With DFT (r2SCAN), we obtain for pseudobrookite O5Sc2Ti a me* along a of 1.9 mₑ, a b-axis electron effective mass of 7.2 mₑ and an electron effective mass along the c axis of 20 mₑ. Calculations on ordered Cd0.8Zn0.2F2 (R-3m) with DFT (r2SCAN) yield a mn* parallel to the (001) plane of 0.42 mₑ and an electron effective mass along the c axis of 0.46 mₑ. With r²SCAN+rVV10, we obtain for GaInSe3 (Cc) a me* at 10° from [101] of 0.14 mₑ, a me* at 10° from [10−1] of 0.18 mₑ and a b-axis electron effective mass of 0.19 mₑ. Calculations on As2CrKO7 (P-1) with r²SCAN+U yield a me* at 3° from b of 1.2 mₑ, an electron mass 9° off the c-axis of 3.5 mₑ and an electron effective mass m* along a direction tilted 2° from the reciprocal axis a* of 17 mₑ. With DFT (r2SCAN), we obtain for CuNb13O33 (C2/m) a b-axis electron effective mass of 0.45 mₑ and an electron effective mass along the c axis of 0.99 mₑ. With DFT (r2SCAN), we obtain for H6LaNaNi (P3m1) a mn* parallel to the (001) plane of 1.8 mₑ and an electron effective mass along the c axis of 4.4 mₑ. Calculations on Ag2Cl6MoTl (R-3) with r²SCAN+U+rVV10 yield a mn* parallel to the (001) plane of 2.6 mₑ and an electron effective mass along the c axis of 2.8 mₑ. With r²SCAN+U, we obtain for As2MnO4 (P42/mbc) a mn* parallel to the (001) plane of 1.3 mₑ and an electron effective mass along the c axis of 0.79 mₑ. With r²SCAN+U, we obtain for CaO7P2V (P-1) a me* at 16° from [1−1−1] of 0.52 mₑ, a me* at 25° from [101] of 0.54 mₑ and a me* at 16° from b of 0.63 mₑ. With DFT (r2SCAN), we obtain for lanthanum trifluoride (P63cm) a mn* parallel to the (001) plane of 50 mₑ. With r²SCAN+rVV10, we obtain for C9H18O5 (P21) an electron effective mass m* along a direction tilted 9° from the reciprocal axis a* of 1.2 mₑ, a b-axis electron effective mass of 1.6 mₑ and an electron mass 9° off the c-axis of 4.6 mₑ. Calculations on AgBa3O9Ta2 (C2/m) with DFT (r2SCAN) yield a b-axis electron effective mass of 1.4 mₑ, a me* at 20° from [10−1] of 1.6 mₑ and an effective mass of electrons in the [101] direction of 9.2 mₑ. With r²SCAN+rVV10, we obtain for C6H8F5NS (P-1) an electron effective mass along the c axis of 2.5 mₑ and an electron effective mass m* along a direction tilted 10° from the reciprocal axis a* of 10 mₑ. With r²SCAN+rVV10, we obtain for BaSSe2 (Cc) a me* at 22° from [101] of 0.75 mₑ, a b-axis electron effective mass of 2.1 mₑ and a me* at 6° from [10−1] of 3.4 mₑ. With r²SCAN+U, we obtain for Al2CrO5 (C2/c) a me* at 8° from a of 1.7 mₑ, a b-axis electron effective mass of 6.9 mₑ and an electron effective mass at 8° from c* of 7.5 mₑ. With r²SCAN+rVV10, we obtain for Li3PuTe6Y2 (C2/m) a b-axis electron effective mass of 5.8 mₑ and a me* along a of 17 mₑ. With r²SCAN+U, we obtain for rutile-type cobalt fluoride an electron effective mass along the c axis of 7.8 mₑ. Calculations on Al2La3O9Sc (P-3m1) with DFT (r2SCAN) yield a mn* parallel to the (001) plane of 0.67 mₑ and an electron effective mass along the c axis of 0.61 mₑ. Calculations on C14H11ErN2O11 (P-1) with r²SCAN+rVV10 yield a me* at 22° from [01−1] of 3.2 mₑ, a me* at 21° from [111] of 7.4 mₑ and an electron effective mass m* along a direction tilted 22° from the reciprocal axis a* of 11 mₑ. Calculations on Br2Cl6K3Nb (C2/m) with r²SCAN+rVV10 yield an electron effective mass along the c axis of 1.4 mₑ, a b-axis electron effective mass of 24 mₑ and a me* along a of 30 mₑ. Calculations on CsRe(PO4)2 (P-3) with DFT (r2SCAN) yield a mn* parallel to the (001) plane of 2.6 mₑ. With r²SCAN+rVV10, we obtain for S3SbSr (C2/m) a b-axis electron effective mass of 0.055 mₑ, a me* along a of 2.1 mₑ and an out-of-plane (⊥ ab) electron effective mass m* of 3.4 mₑ. With DFT (r2SCAN), we obtain for Ba3N4W (Pbca) a me* along a of 0.73 mₑ, an electron effective mass along the c axis of 0.81 mₑ and a b-axis electron effective mass of 2.7 mₑ. With DFT (r2SCAN), we obtain for CuO8Se2Tl (R-3) a mn* parallel to the (001) plane of 4.0 mₑ and an electron effective mass along the c axis of 8.8 mₑ.